Calculated properties

With r²SCAN, we obtain for the point defect V_Sc[0] in YScCu (space group I4mm) (27-atom cell, μi = μi(pure element)) a formation energy E_f of 1.41 eV. Calculations on the point defect V_Mo[0] in Zr2MoRh (space group P4/mmm) (32-atom cell, μi = μi(pure element)) with r2SCAN+D3(BJ)-ATM+SOC (remark: doubtful: it includes the strain energy of another functional's geometry) yield a formation energy E_f of 1.89 eV. Calculations on a neutral Rh vacancy (site 2 of 3) in La2Rh4ZnGa3 (space group P-4m2) (30-atom cell, from the pure elements) with r2SCAN+rVV10+SOC (remark: doubtful: it includes the strain energy of another functional's geometry) yield a formation energy E_f of 1.97 eV. Calculations on a neutral Rb vacancy in Rb2AgBr3Cl (space group Amm2) (28-atom cell, from the pure elements) with r²SCAN yield a formation energy E_f of 4.36 eV.